Simulation summary

transition-state theory on r²SCAN+rVV10 gives a single Nb adatom at an A step (with a square microfacet) of Cu(111) (remark: this method missed its lab check on barriers; the adatom is metastable, as it's lower once it enters or rearranges the surface; only a scale, as the barrier is under 3 kT) an on-terrace surface-diffusion hopping rate per path at 25 °C of 2e+11 s⁻¹, an on-terrace surface-diffusion hopping rate per path at 100 °C of 3e+11 s⁻¹, an on-terrace surface-diffusion hopping rate per path at 250 °C of 4.9e+11 s⁻¹ and an on-terrace surface-diffusion hopping rate per path at 400 °C of 6.4e+11 s⁻¹.
r²SCAN ΔSCF on HSE06 geometries gives an N atom (bonded to 3 Ga at 1.84 Å; 2.1 Å from the defect's centre; 6.1 Å into the GaN from the interface at the N face (000-1) of GaN) at a Ga vacancy (charge -3; 6.1 Å into the GaN from the interface at the Ga face (0001) of GaN) in a stack of Al2O3 on GaN(0001) (remark: atoms' shifts narrowly missed their lab check; one small model of the interface; the glass has partly ordered) an E_B(N 1s, with defect) − E_B(N 1s, same atom without defect) of -2.50 eV.
LAK on r²SCAN geometries predicts that an O atom (bonded to 4 In; 3.13 Å from the defect) at an O vacancy holding two H (charge 0; as two H on metals; the missing O was bonded to 3 In and 1 Ga; nearest metals In at 2.1 Å, Ga at 2.2 Å, In at 2.3 Å, In at 2.4 Å and In at 3.3 Å) in amorphous In-Ga oxide (In:Ga = 3:1) (remark: such values missed their lab check; a learned potential made the glass) has an oxygen-17 quadrupolar coupling C_Q of -1.65 MHz.
LAK with a full core hole on r²SCAN geometries predicts that an O atom (neighbours In at 2.15 Å (which has 5 O), In at 2.21 Å (5 O), In at 2.22 Å (5 O), In at 2.38 Å (6 O); 2.33 Å from the defect) at an O vacancy (charge 0; the missing O was bonded to 2 In and 1 Ga; nearest metals Ga at 1.6 Å, In at 2.0 Å, In at 2.6 Å, In at 3.1 Å and In at 3.4 Å) in amorphous indium gallium oxide with an atomic In:Ga ratio of 2:1 (1 eV broadening applied, energy calibrant: measured ZnO peak) (remark: such values missed their lab check; a learned potential made the glass) has an E_onset (O K-edge, σ = 0.25 Mb) of 531.27 eV, a center of mass of the O K-edge XAS spectrum between 528 and 548 eV of 537.75 eV, a position of the 1st of 3 absorption peaks at the O K edge of 533.0 eV, an E_peak (O K-edge XAS, 2nd of 3 peaks) of 538.9 eV and an energy of the 3rd of 3 absorption maxima at the oxygen K edge of 541.9 eV.
HSE predicts that oxygen-vacancy–sulfur complex near the interface of an amorphous SiO2 film on amorphous InGaZnO4 (z = 3.3 Å into amorphous InGaZnO4, with z = 0 at interface 1) (remark: one site in one model; its depth differs with its charge) has a net spin polarization N↑ − N↓ in charge state +3 of 1 μB, a nearest-neighbor distance of the S atom, to O, charge state +3 of 1.569 Å, an intrinsic atomic orbital (IAO) partial charge of S in charge state +3 of 0.59 e and a largest atomic Hirshfeld spin population, on S, charge state +3 of 0.65 μB.
r²SCAN gives V_N defect in the interface region of a-Al2O3 on a-Si3N4 (depth 3.1 Å in a-Si3N4 from interface 2, site with 3 Si bonds, Fermi level at the a-Si3N4 valence-band maximum, referenced to N2 molecules) (remark: one site in one model; not converged with the cell's size; not checked against measurements) a formation energy for a defect charge of +1 of 1.76 eV.
ωB97M-V/SMD//B3LYP-D4 predicts that Si–Si bond scission in SiH3-SiH3 (Si cluster model) by aqueous OH⁻ (4 additional explicit H₂O, etchant at 1 mol L⁻¹, associative reaction path) (remark: this method missed its lab check) has a G_rel of the product complex (25 °C, reference: infinitely separated reactants) of -84.4 kJ/mol.
HSE06+rVV10 on r²SCAN+rVV10 geometries predicts that Sr adatom on a free-standing 1H-WS2 monolayer with two neighbouring V_S2 column vacancies, top and bottom S missing in each (adsorption configuration, supercell of 77 atoms excluding the adatom) has a HOMO energy relative to the vacuum level on the atom's side of -4.86 eV and an E_LUMO vs. vacuum level on the side with the atom of -3.68 eV.
RPBE + harmonic transition-state theory on rescaled r²SCAN geometries and vibrations predicts that He hopping between interstitial positions in Ti-Al compound TiAl in P4/mmm (at 1 bar He, parallel to [001] (fastest direction), dilute-solution model ignoring compound formation) (remark: not checked against measurements; run without spin, though r2SCAN would give the crystal moments) has a log₁₀[Φ/(atoms m⁻¹ s⁻¹)] at 100 °C of -35.9, a log₁₀[Φ/(atoms m⁻¹ s⁻¹)] at 400 °C of -12.5 and a log₁₀[Φ/(atoms m⁻¹ s⁻¹)] at 800 °C of -1.7.
CCSD(T)//ωB97X-D3(BJ) gives the gas-phase dissociative ionization e⁻ + Si(OMe)2(OiPr) → Si(OMe)2 + OiPr⁺ (rearranged) + 2 e⁻ (remark: not checked against measurements) an E_th (thermochemical, 0 K) of 8.60 eV.
rev-vdW-DF2//r²SCAN+rVV10 gives the reaction Sb(CH3)3(g) → Sb(CH3)2* + CH3* (dissociative adsorption; Sb(CH3)2 goes to the As atom and CH3 to the Ga atom) at a threefold atom at the trench's edge and the dimer atom that it bears (bare Ga and bare As) on clean β2(2×4) reconstruction of GaAs(001) (2.55 nm² supercell) (remark: r2SCAN+rVV10 missed its lab check on barriers; a higher saddle may lie on the way; a lower path may exist) an E_a from the adsorbed state of 1.65 eV, a ΔE‡ measured from the infinitely separated reactants of 0.67 eV and a reverse activation barrier E_a(rev) of 1.83 eV.
PBEsol on r²SCAN geometries predicts that Re substituting for Hf in amorphous Hf41Si11N48 (sample mean, one value per site) (remark: not checked against measurements; a learned potential made the glass; the electronic state varies in some hops; some hops don't start from their lowest state; some hops end in hardly any well; sites were chosen for an easy hop of the host's atom) has a hopping barrier to a neighbouring vacant Hf site of 1.65 eV and an E_a(vacancy hop) − E_a(Hf self-hop), from barrier difference minus vacancy binding of 0.26 eV.
r²SCAN+rVV10 predicts that the etch step *AlF + *O + HF(g) + H2O(g) → *AlF-F + *O-H + H2O(g), where F is shared with Al (HF splitting its H-F bond over AlF and O, with H2O as the proton's relay) on fluorinated α-Al2O3(1-102), with 8.2 terminal F and 8.2 bridging F per nm² (at a site with one Al that starts bonded to O at 1.83, O at 1.85, O at 1.88, O at 1.94, O at 2.00 and F at 1.93 Å, 1.22 nm² cell) (remark: other bonds change too; the surface is metastable, as it has a lower form) has a ZPVE term in ΔE_r (sep. reactants → sep. products) of 0.13 eV.
HSE06 on r²SCAN geometries predicts that an O atom (bonded to 2 Ga and 1 Zn at 1.83 to 1.96 Å) in amorphous In-Ga-Zn oxide (In:Ga:Zn = 3:2:1) (defect-free, quenched sample 5) (remark: such values missed their lab check; a learned potential made the glass) has an oxygen-17 quadrupolar coupling C_Q of 4.28 MHz.
HSE06 on r²SCAN geometries gives a Ga atom (bonded to 4 O at 1.80 to 1.87 Å) in amorphous gallium zinc oxide with an atomic Ga:Zn ratio of 2:1 (quenched, defect-free, sample ID 3) (remark: such values missed their lab check; a learned potential made the glass) a ⁷¹Ga NMR quadrupolar coupling parameter C_Q of 17.9 MHz.
PBEsol on r²SCAN geometries gives one impact of a neutral 25 eV Ar atom on initially bare TiN(100), after adding 8.4 Cl per nm² (incident along the normal, aimed at a point 0.1 Å from the highest atom, which is Cl, on a line that passes 0.10 Å from Cl 2.2 Å above the top and 0.10 Å from Ti at the top, slab at 0 K, at the moment of the greatest force on the projectile) (remark: not checked against measurements; one trajectory, not a mean) a P.E. w.r.t. the resting slab and a non-interacting projectile of 12.86 eV.
PBEsol on HSE06 geometries predicts that the C_{O}-Zn_{Ga} complex in monoclinic Ga2O3 (charge 0, spin 1/2, on the Ga site with 4 O at a mean 1.84 Å and the O site with 3 Ga at a mean 1.87 Å, about C1 symmetry, nucleus: O with 1 C at 1.46 Å and 2 Ga at 2.00 Å, 1.46 Å from the atom with the most spin) has an isotropic ¹⁷O hyperfine constant A_iso of -3.81 MHz, a uniaxial hyperfine constant b of the oxygen-17 nucleus (A∥ = a + 2b) of -10.4 MHz, a ¹⁷O quadrupole coupling constant of -6.50 MHz and a Voronoi spin population of the atom of 0.061 electrons.
r²SCAN+rVV10 gives the band of the symmetric C-H stretch of CH3 bonded to Si (2 modes per cell) at the reacting site after the step O-H* + SiMe3(NC4H8) → O-SiMe2(NC4H8)* + CH4 on a-SiO2 with 4.1 surface OH sites per nm² (1.5 nm² surface cell) (remark: one small patch, and a learned potential made the glass; the product may have lower forms) a ⟨d⟩ of the stretching bonds of 1.094 Å and a Cartesian interatomic force constant along the bond of 30.1 eV/Å².
HSE predicts that Os on Hf's site in monoclinic HfO2 in P21/c (charge +3, spin 1/2, about C1 symmetry, nucleus: O with 1 Os at 1.95 Å and 3 Hf at 2.23 to 2.37 Å, 1.95 Å from the atom with the most spin) has an isotropic ¹⁷O hyperfine constant A_iso of -3.58 MHz, a uniaxial hyperfine constant b of the oxygen-17 nucleus (A∥ = a + 2b) of -9.93 MHz, a ¹⁷O quadrupole coupling constant of -6.52 MHz, an electric field gradient asymmetry parameter of 0.49, a Voronoi spin population of the atom of 0.046 electrons and a s-orbital spin population in the atom's PAW sphere of 0.001 electrons.
r²SCAN gives the 11 O atoms (those within 4 Å of the defect) at an O vacancy (charge 0; the missing O was bonded to 2 Ga and 1 Zn; nearest metals Ga at 1.5 Å, Ga at 1.7 Å, Zn at 2.0 Å, Zn at 3.5 Å and Ga at 3.6 Å) in amorphous In-Ga-Zn oxide (In:Ga:Zn = 1:1:2) (remark: not checked against measurements; a learned potential made the glass) a mean initial-state chemical shift in O 1s binding energy with respect to the same sites in the defect-free host of 0.02 eV.
B3LYP-D4/C-PCM with 12 explicit outer waters predicts that [Au(SO4)2]³⁻ in aqueous solution (linear, singlet, ligand bound by 2 sulfuryl O; ligand, in any protonation state: sulfate) has an average Au–O(sulphuryl) bond distance of 2.042 Å, a number of solute–H···OH₂ hydrogen bonds to the outer waters of 0.00 and a number of H-bonds accepted from outer-shell waters of 13.
r²SCAN gives Ni_i in amorphous Ta3N5 (q = +2, average of the lowest-energy sites of the cells) (remark: a learned potential made the glass) a Bader partial charge of nickel of 1.00 e and a total spin moment of the cell of 1 μB.
r²SCAN predicts that an O atom (bonded to 2 In and 2 Zn; 3.23 Å from the defect) at an O vacancy holding one H (charge -1; as H on metal; the missing O was bonded to 1 In and 3 Zn; nearest metals Zn at 1.9 Å, Zn at 2.1 Å, Zn at 2.1 Å, In at 2.2 Å and Zn at 3.1 Å) in amorphous indium zinc oxide with an atomic In:Zn ratio of 1:3 (remark: such values missed their lab check; a learned potential made the glass; it may ionize in a larger cell; metals trap two of the electrons, and in HSE06 such forms are almost never as stable as charge +1) has an oxygen-17 quadrupolar coupling C_Q of -1.76 MHz and a quadrupolar asymmetry parameter η_Q of 0.16.
HSE06 ΔSCF on r²SCAN+rVV10 geometries predicts that a C atom (in CH3O3S; bonded to 3 H and S) of the adsorbed product of the step OH* + MeSO3H → O3SMe* + H2O on bixbyite-phase Y2O3(111) after hydroxylation, with 3.1 OH/nm² in bridging positions (surface coverage 0.52 nm⁻²) (remark: its lab check passed, but had no case like this; the product may have lower forms) has a C 1s BE (vs. E_vac of the adsorbate-free surface, one-point calibration to experiment) of 290.87 eV.